First-principles data

With PBE, we obtain for YCuP2 [P4/nmm] a magnetic moment of 0.0 μB per atom.
Calculations on berlinite AlPO$_{4}$ with PBE yield a magnetic moment of 0.0 μB per atom.
With r2SCAN+rVV10, we obtain for CsSn$_{2}$I$_{6}$ [Fd$\bar{3}$m] a magnetic moment of 0.0 μB per atom.
With r2SCAN+rVV10, we obtain for Pd$_{3}$SeS$_{3}$Cl$_{2}$ [Cm] a magnetic moment of 0.0 μB per atom.
With HSE06, we obtain for HgWO$_{4}$ [I4$_{1}$/a] a magnetic moment of 0.0 μB per atom.
With r2SCAN+U, we obtain for CsFeMo2O8 [P-3] a magnetic moment of 0.0 μB per atom.
Calculations on CuAl [Cmcm] with r2SCAN yield a magnetic moment of 0.0 μB per atom.
With PBEsol, we obtain for KSiBO$_{4}$ [P31c] a magnetic moment of 0.0 μB per atom.
Calculations on CsCuTiSe3 [Cmcm] with r2SCAN yield a magnetic moment of 0.0 μB per atom.
With HSEsol, we obtain for NaCuHfS$_{3}$ [Cmcm] a magnetic moment of 0.0 μB per atom.
Calculations on Ag2SeS4 [Fmm2] with PBE yield a magnetic moment of 0.0 μB per atom.
Calculations on Y$_{4}$AsP$_{2}$ [C2/c] with PBE yield a magnetic moment of 0.0 μB per atom.